LAK on r2SCAN geometries predicts that an O atom (bonded to 1 In and 2 Ga; 2.83 Å from the defect) at interstitial H (charge -1; as H on metal; nearest metals Ga at 1.5 Å, Ga at 2.7 Å, Ga at 2.9 Å, In at 3.2 Å and Ga at 3.3 Å) in a-InGaO (In:Ga = 1:5) (remark: such values missed their lab check; a learned potential made the glass; usually not the lowest form at this charge; includes a lasting rearrangement of the glass) has a ¹⁷O QCC (C_Q) of 5.58 MHz.

r2SCAN predicts that an O atom (neighbours Ga at 1.99 Å (which has 5 O), Zn at 2.03 Å (4 O), Zn at 2.03 Å (4 O), In at 2.22 Å (5 O); 2.44 Å from the defect) at an O vacancy holding one H (charge +1; as H on metal; the missing O was bonded to 3 In and 1 Zn; nearest metals In at 2.0 Å, In at 2.1 Å, Zn at 2.5 Å, In at 2.6 Å and Zn at 3.2 Å) in In-Ga-Zn oxide (amorphous, 2:1:3 metal atomic ratio) (remark: such values missed their lab check; a learned potential made the glass; the sign means little, as η is near 1) has a ¹⁷O QCC (C_Q) of 1.57 MHz and a quadrupole asymmetry parameter η of 0.94.

LAK on r2SCAN geometries predicts that an O atom (bonded to 1 In and 3 Zn; to 1 In and 2 Zn without the defect; 3.17 Å from the defect) at an O vacancy (charge +2; the missing O was bonded to 1 In and 3 Zn; nearest metals In at 1.9 Å, Zn at 2.2 Å, Zn at 2.6 Å, Zn at 3.0 Å and Zn at 3.3 Å) in amorphous In-Zn oxide (In:Zn = 1:1) (remark: such values missed their lab check; a learned potential made the glass; includes a lasting rearrangement of the glass; the sign means little, as η is near 1) has a ¹⁷O QCC (C_Q) of 2.25 MHz.

HSE06 on r2SCAN geometries predicts that an O atom (bonded to 2 Ga and 1 Zn; to 3 Ga without the defect; 3.64 Å from the defect) at an O vacancy with one H 4.1 Å away (charge -1; as H on metal; the missing O was bonded to 2 Ga and 1 Zn; the metals nearest to the vacant site are Zn at 1.3 Å, Ga at 1.4 Å, Ga at 2.5 Å, Ga at 3.3 Å and Ga at 3.7 Å) in amorphous Ga-Zn oxide (Ga:Zn = 2:1) (remark: such values missed their lab check; a learned potential made the glass; metals trap two of the electrons; includes a lasting rearrangement of the glass) has a ¹⁷O QCC (C_Q) of 5.08 MHz.

HSE06 on r2SCAN geometries predicts that an O atom (bonded to 2 In, 1 Ga and 1 Zn; 3.41 Å from the defect) at interstitial H (charge +1; as a hydroxyl; nearest metals Ga at 2.4 Å, In at 2.6 Å, Ga at 2.7 Å, Ga at 3.1 Å and Ga at 3.2 Å) in amorphous In-Ga-Zn oxide (In:Ga:Zn = 3:2:1) (remark: such values missed their lab check; a learned potential made the glass; includes a lasting rearrangement of the glass) has a ¹⁷O QCC (C_Q) of -0.80 MHz.

r2SCAN gives an O atom (bonded to 1 In, 1 Ga and 2 Zn at 1.91 to 2.20 Å) in In-Ga-Zn oxide (amorphous, 2:3:1 metal atomic ratio) (defect-free, quenched sample 3) (remark: such values missed their lab check; a learned potential made the glass) a ¹⁷O QCC (C_Q) of 2.32 MHz and a quadrupole asymmetry parameter η of 0.37.

LAK on r2SCAN geometries predicts that an O atom (bonded to 4 In; 2.58 Å from the defect) at an O vacancy holding one H (charge +1; as H on metal; the missing O was bonded to 3 In and 1 Ga; nearest metals In at 2.2 Å, In at 2.2 Å, In at 2.2 Å, Ga at 2.3 Å and Ga at 4.0 Å) in a-InGaO (In:Ga = 2:1) (remark: such values missed their lab check; a learned potential made the glass) has a ¹⁷O QCC (C_Q) of 1.15 MHz.

HSE06 on r2SCAN geometries predicts that an O atom (bonded to 2 Ga and 1 Zn; 2.76 Å from the defect) at interstitial H (charge -1; as a hydroxyl; nearest metals Ga at 2.4 Å, Ga at 2.6 Å, Zn at 2.6 Å, Zn at 2.8 Å and Zn at 3.0 Å) in a-GaZnO (Ga:Zn = 1:2) (remark: such values missed their lab check; a learned potential made the glass; metals trap two of the electrons, and in HSE06 such forms are almost never as stable as charge +1) has a ¹⁷O QCC (C_Q) of 5.17 MHz.